| Compound | Case | Method | Maximum restoring force on the departing fragment [eV/Å] | Rise of the leaving fragment at the point of greatest force pulling it back [Å] |
|---|---|---|---|---|
| S-substituted reconstructed clean monoclinic HfO2(001), with 0.9 S per nm² on O sites | recoil ejection of HfS from the surface, HfS (bridging ligands included) given a 21.61 eV kick normal to and out of the surface, 5 Hf-O and 2 S-Hf bonds to the surface, Hf lying 0.88 Å below the top atom, 1.06 nm² lateral cell, 0 K, one MD run, desorbing fragment = kicked atoms with retained ligands, minus any fragments that broke loose | r2SCAN molecular dynamics | 8.15 | 2.89 |